Calculated properties

SiC (P6_3mc), Ge_Si at the Si core of the vacancy-type Frank partial dislocation, 4H polytype, b = 1/4[0001], line direction ⟨11-20⟩, fault plane (0001), lowest-energy core found, one defect every 12.3 Å along the line
functional: HSE06 on r2SCAN geometries
remark: not checked against measurements
equilibrium charge state q at the dislocation core for E_F = E_VBM + E_g/2: 0.00 e
stable q (bulk site, E_F − E_V = E_g/2): 0.00 e
Fermi level above the bulk VBM at which the defect at the core changes between charge states +2 and 0: 0.70 eV

a-InGaZnO (In:Ga:Zn = 1:3:2), O atom (bonded to 1 In and 2 Ga; 3.02 Å from the defect) at interstitial H (charge -1; as H on metal; nearest metals Ga at 1.6 Å, Zn at 1.8 Å, Ga at 3.1 Å, In at 3.2 Å and Ga at 3.3 Å)
functional: r²SCAN
remark: not checked against measurements; a learned potential made the glass; usually not the lowest form at this charge; without the cell's charged background, about 0.2 eV higher per unit of positive charge; with the core hole its sign may differ
initial-state chemical shift of the O 1s binding energy from its mean in the defect-free film: -0.14 eV
initial-state contribution to the O 1s binding energy shift, referenced to the same atom with no defect present: 0.15 eV

hydroxylated (0001) surface of α-Al2O3 with a bridging OH density of 15.3 nm⁻², Zr atom (in ClZr; bonded to Cl, and to 3 O of the surface) of the adsorbed product of the step O-H* + (O)2ZrCl2* → (O)3ZrCl* + HCl (earlier: ZrCl4 binds at O-H and loses Cl as HCl, then the grafted group loses Cl as HCl to another O-H), surface coverage 0.73 nm⁻²
functional: r2SCAN ΔSCF on r2SCAN+rVV10 geometries
remark: its lab check passed, but had no case like this; its calibration, in a metal, may not carry over; the product may have lower forms; less sure for a transition metal in a compound
Zr 3d5/2 BE (vs. E_vac of the adsorbate-free surface, one-point calibration to experiment): 185.47 eV

Co (P6_3/mmc), (0001) cleavage through a layer of substitutional Au on Co sites, 1 Au per 4 primitive in-plane unit cells (planar density 4.78 × 10¹⁴ cm⁻²), electrically neutral cell, fracture plane between layers initially 1.98 Å apart
functional: r2SCAN+rVV10 on rescaled PBEsol geometries
remark: the same calculation in PBEsol missed its lab check
change in relaxed work of separation per Au atom (bulk-to-surface segregation energy, negative if embrittling): -1.22 eV
relative change in relaxed work of separation with respect to the pure crystal: -18.2 %

N adatom on clean Nb(110), coverage of 0.81 nm⁻²
functional: rev-vdW-DF2
shortest bond length between an N atom of the adsorbate and an Nb atom of the surface: 2.02 Å

the reaction HCOOH* → COOH* + H* on Rh(111) precovered with 1.9 (EtCp) per nm², 1.57 nm² cell
functional: rev-vdW-DF2
remark: this method missed its lab check on clean surfaces' barriers
transition-state energy relative to the adsorbed reactant: 0.44 eV
reverse barrier height, E_b,rev, from products at infinite separation on the surface: 1.15 eV

β-phase Si3N4 (0001) surface with areal densities of 6.0 NH2/nm² and 6.0 NH/nm², band of the antisymmetric Si-N stretch of NH bonded to two Si (one mode per cell) at the reacting site after the step N-H* + Hf(NMe2)4 → N-Hf(NMe2)3* + HNMe2, cell covering 1.5 square nanometres
functional: r2SCAN+rVV10
remark: such values missed their lab check in r2SCAN+rVV10; the product may have lower forms
band position (harmonic approximation): 929 1/cm

GaSb, silicon–vacancy defect pair (Si_Sb–V_Sb), ground-state structure at each charge state q
functional: r²SCAN
remark: not checked against measurements
algebraically smallest eigenvalue of P_ij, the elastic dipole tensor, in the +2 charge state with E_F at the valence-band edge (positive if the crystal expands): 4.2 eV
second-largest principal value of the elastic dipole tensor P_ij at q = +2 with the Fermi level at the valence band edge (positive sign for expansion): 4.2 eV
largest eigenvalue of the defect force-dipole tensor at charge +2, with the Fermi level at the valence band edge (positive when the defect expands the lattice): 5.0 eV

amorphous In-Zn-O with In:Zn = 1:2, O atom (bonded to 2 In and 2 Zn; 2.90 Å from the defect) at an O vacancy holding one H (charge -1; as H on metal; the missing O was bonded to 1 In and 3 Zn; nearest metals Zn at 1.9 Å, Zn at 2.1 Å, In at 2.3 Å, Zn at 2.4 Å and Zn at 2.8 Å)
functional: r²SCAN
remark: such values missed their lab check; a learned potential made the glass; it may ionize in a larger cell; metals trap two of the electrons, and in HSE06 such forms are almost never as stable as charge +1
¹⁷O quadrupolar coupling constant C_Q: 2.41 MHz
η (EFG): 0.47

oxidation of the Si–Ge bond in the SiGe cluster model Si(GeH3)3-GeH3 by H2SO5 in aqueous solution, microsolvated by 3 additional waters, 1 M etchant with its components preassociated, oxidation in a single step
functional: PBE0-D3(BJ)/SMD//B3LYP-D4
remark: this method missed its lab check; ωB97M-V's barriers for Ge and SiGe are far above those from measured etch rates
effective activation Gibbs energy at 25 °C (maximum rise above the lowest preceding minimum, reactants included): 118.9 kJ/mol
decadic logarithm of the Eyring–Polanyi rate per bond in s⁻¹ at 25 °C with the pre-formed etchant complex at 1 mol dm⁻³: -8.0

α-cristobalite SiO2(101) with a single-silanol surface concentration of 4.9 × 10¹⁴ cm⁻², reaction O-W(NtBu)2(NMe2)* + H2S → O-W(NtBu)2(SH)* + HNMe2 (co-reactant's ligand exchange; following O-H* + W(NtBu)2(NMe2)2 → O-W(NtBu)2(NMe2)* + HNMe2; the grafted W is bonded to one O of the surface), calculated in a cell of 1.63 square nanometers
functional: RPBE//r2SCAN+rVV10
remark: r2SCAN+rVV10 missed its lab check on barriers; a lower path may exist
E_a (from the adsorbed state): 1.31 eV
ΔE‡ relative to separated reactants: 1.25 eV
activation barrier for the reverse reaction, starting from the adsorbed products: 1.06 eV

TS2 for Si–O cleavage in Si(OSiH3)F2-OSiH3 (SiO2 cluster model) by F⁻ in water, 4 further explicit waters, etchant at 1 mol/L, associative path; at this point: Si-O forms
functional: ωB97M-V/SMD//B3LYP-D4
Si-O Wiberg bond order (bond to the leaving group): 0.61
IAO atomic charge at the Si centre: 1.97 e
IAO charge on the leaving O: -1.00 e
WBI of the forming Si–O bond: 0.07